First-principles data

As4SeS5 [Cm] was studied in PBE+D3(BJ), where its density equals 4.285 g cm⁻³, its average nearest-neighbour interatomic distance equals 2.403 Å, its a equals 12.96 Å, its b-axis lattice constant equals 3.605 Å, its c lattice constant equals 8.986 Å and its cell angle beta (conventional cell) equals 95.64 deg.

SrAlGa3 [I-4m2] was studied in PBE, where its density equals 4.909 g cm⁻³, its average nearest-neighbour interatomic distance equals 2.774 Å, its a equals 4.460 Å, its c lattice constant equals 11.01 Å, its mean bond length at the Al site for 4-fold coordination equals 2.672 Å and its mean bond length at the Ga site for 4-fold coordination equals 2.654 Å.

ordered Cs<sub>0.5</sub>K<sub>0.5</sub>Br [P4/mmm] was studied in PBE, where its density equals 3.599 g cm⁻³, its average nearest-neighbour interatomic distance equals 3.677 Å, its mean bond length at the K site for 8-fold coordination equals 3.677 Å and its mean bond length at the Cs site for 8-fold coordination equals 3.677 Å.

ordered AlSb<sub>0.75</sub>P<sub>0.25</sub> [P-43m] was studied in PBEsol, where its density equals 3.898 g cm⁻³, its average nearest-neighbour interatomic distance equals 2.518 Å, its a equals 5.989 Å, its mean bond length at the P site for 4-fold coordination equals 2.439 Å and its mean bond length at the Sb site for 4-fold coordination equals 2.649 Å.

Within PBEsol, ScGaO<sub>3</sub> [R3c] is found to have a density of 5.088 g cm⁻³, an average nearest-neighbour interatomic distance of 1.960 Å, an a of 5.172 Å, a c lattice constant of 13.75 Å and a mean bond length at the Sc site for 6-fold coordination of 2.114 Å.

ZrTiTa12 [R-3] was studied in PBEsol, where its density equals 15.36 g cm⁻³, its average nearest-neighbour interatomic distance equals 2.820 Å, its a equals 12.33 Å, its c lattice constant equals 5.687 Å, its mean bond length at the Ti site for 8-fold coordination equals 2.858 Å and its mean bond length at the Zr site for 8-fold coordination equals 2.882 Å.

niobium diboride (NbB<sub>2</sub>) [Cmmm] was studied in PBEsol, where its density equals 6.971 g cm⁻³, its average nearest-neighbour interatomic distance equals 2.000 Å and its mean bond length at the Nb site for 12-fold coordination equals 2.428 Å. Measurements on NbB2 (hexagonal, P6/mmm) find a density of 6.97 g/cm³.

Within PBE, ScTa<sub>2</sub>NbRe<sub>2</sub> [Cm] is found to have a density of 13.29 g cm⁻³, an average nearest-neighbour interatomic distance of 2.800 Å, an a of 9.284 Å, a b-axis lattice constant of 5.295 Å, a c lattice constant of 5.485 Å and a cell angle beta (conventional cell) of 126.0 deg.